DFT results

KB5O7(OH)2 (P2_1/c, no. 14) was studied in r²SCAN shifted to the HSE06 gap, where its refractive index at 589 nm (at 4° from a) equals 1.49, its refractive index at 589 nm (along b) equals 1.51 and its refractive index at 589 nm (nearly perpendicular to the ab plane) equals 1.56.
Pr2O2Te (I4/mmm, no. 139) was studied in r²SCAN shifted to the HSE06 gap, where its refractive index at 589 nm (across c) equals 2.74 and its refractive index at 589 nm (along c) equals 2.46.
Sr2Zn2O2TeS (P3m1) was studied in r²SCAN shifted to the HSE06 gap+SOC, where its refractive index at 589 nm (across c) equals 2.40 and its refractive index at 589 nm (along c) equals 2.19.
Within r²SCAN shifted to the HSE06 gap, Ac2MgH8 (Imm2, no. 44) is found to have a refractive index at 589 nm (along a) of 2.34, a refractive index at 589 nm (along b) of 2.37 and a refractive index at 589 nm (along c) of 2.42.
Rb4GaBr5 (I4, no. 79) was studied in r²SCAN+rVV10 shifted to the HSE06 gap, where its refractive index at 589 nm (across c) equals 1.77 and its refractive index at 589 nm (along c) equals 1.78.
Within r²SCAN+rVV10 shifted to the HSE06 gap, Cs4NdPm3Se8 (R-3m) is found to have a refractive index at 589 nm (across c) of 2.50 and a refractive index at 589 nm (along c) of 2.37.
Au2B2Se3S (C2, no. 5) was studied in r²SCAN shifted to the HSE06 gap, where its refractive index at 589 nm (nearly perpendicular to the bc plane) equals 3.33, its refractive index at 589 nm (at 8° from c) equals 3.55 and its refractive index at 589 nm (along b) equals 3.57.
Ba2AgP (R3m) was studied in r²SCAN+rVV10 shifted to the HSE06 gap, where its refractive index at 589 nm (across c) equals 3.36 and its refractive index at 589 nm (along c) equals 4.22.
Within r²SCAN+rVV10 shifted to the HSE06 gap, Rb2PuBr6 (P4/mnc, no. 128) is found to have a refractive index at 589 nm (across c) of 1.96 and a refractive index at 589 nm (along c) of 1.98.
Within r²SCAN shifted to the HSE06 gap, CaPdO3 (Pnma) is found to have a refractive index at 589 nm (along a) of 4.55, a refractive index at 589 nm (along b) of 4.39 and a refractive index at 589 nm (along c) of 4.30.
Na4H2O (Pbam) was studied in r²SCAN shifted to the HSE06 gap, where its refractive index at 589 nm (along a) equals 1.69, its refractive index at 589 nm (along b) equals 1.71 and its refractive index at 589 nm (along c) equals 1.65.
Within r²SCAN shifted to the HSE06 gap, Na2CrH5 (Pnma) is found to have a refractive index at 589 nm (along a) of 1.87, a refractive index at 589 nm (along b) of 1.89 and a refractive index at 589 nm (along c) of 1.84.